DFT results

## SnO$_{2}$ glass, one Kr atom, lowest-energy site in one cell, centered 2.28 Å from the nearest atom of the pristine glass, shortest contact Kr–O 2.65 Å
r2SCAN+rVV10 results
remark: not checked against measurements; a learned potential made the glass
solution energy (from the free gas, negative if bound): 1.55 eV
zero-point correction to the solution energy: 0.03 eV

## NbSi$_{2}$ in P6$_{2}$22, point defect Mn$_\text{Nb}$
r2SCAN results
remark: not checked against measurements
solution energy (against bulk Mn and bulk Nb): 1.74 eV

## Sn_i in a-SiBCN:H (8% H), charge +2, Fermi level at the gap centre, ⟨lowest-energy site⟩ averaged over the simulation cells
PBEsol on r2SCAN geometries results
remark: not checked against measurements; the glass is a bond-switching model; the guest binds to a flaw of the glass in some cells; the glass settled further in some cells
solution energy (against bulk Sn): 1.48 eV
solution energy (against a free Sn atom): -2.09 eV

## amorphous As2Se3, one NO molecule, at one cell's lowest site, centred 2.76 Å from the nearest atom of the undisturbed glass, closest contact N to Se 2.90 Å
r2SCAN+rVV10 results
remark: not checked against measurements; a learned potential made the glass; the search can miss sites where the gas takes an electron or reacts
solution energy (from the free gas, negative if bound): -0.35 eV
zero-point correction to the solution energy: 0.03 eV

## Ta2N in P-31m, In on N's site, the lowest of the inequivalent sites, rich limits set by the pure elements or spontaneous vacancies, ignoring other compounds
PBEsol on r2SCAN geometries results
remark: not checked against measurements
solution energy (Ta-rich, In from bulk In): 7.46 eV
solution energy (N-rich, In from bulk In): 10.63 eV

## W in Pm-3n, point defect Mo$_\text{W}$, most stable of the symmetry-inequivalent sites
r2SCAN results
remark: not checked against measurements
solution energy (against bulk Mo): 0.08 eV

## TiB$_{2}$ in P6/mmm, point defect Be$_\text{i}$
PBEsol on r2SCAN geometries results
remark: not checked against measurements; may not be converged with the cell's size; it pushes an atom of B off its site
solution energy (against bulk Be): 6.05 eV

## platinum interstitial in hydrogenated silicon nitride glass (SiN:H), 20 at.% hydrogen, charge +1, Fermi level at the gap centre, ⟨lowest-energy site⟩ averaged over the simulation cells
r2SCAN results
remark: not checked against measurements; the glass is a bond-switching model; the glass settled further in some cells
solution energy (against bulk Pt): 2.10 eV
solution energy (against a free Pt atom): -3.57 eV

## TaN in P-62m, point defect Sn$_\text{N}$, Δμ$_{i}$ ≤ 0 and vacancy E$_{f}$ ≥ 0 as the only bounds on the rich limits, no limits from other compounds
RPBE on r2SCAN geometries results
remark: not checked against measurements; may not be converged with the cell's size
solution energy (Ta-rich, Sn from bulk Sn): 8.59 eV
solution energy (N-rich, Sn from bulk Sn): 10.56 eV

## ZrSi2 in Cmcm, Cu on Si's site, the lowest of the inequivalent sites, rich limits set by the pure elements or spontaneous vacancies, ignoring other compounds
optB86b-vdW on r2SCAN geometries results
remark: not checked against measurements
solution energy (Zr-rich, Cu from bulk Cu): -0.84 eV
solution energy (Si-rich, Cu from bulk Cu): 0.17 eV

## Pd$_{2}$Si in P-62m, point defect Au$_\text{Si}$, most stable of the symmetry-inequivalent sites
r2SCAN results
remark: not checked against measurements
solution energy (against bulk Au and bulk Si): 1.80 eV

## an extra K atom in amorphous TiB2, relaxed from the largest voids, mean over sites
r2SCAN results
remark: not checked against measurements; a learned potential made the glass; the glass settled further at some sites; an estimate, as the glass settled further at some sites
solution energy (against bulk K): 3.14 eV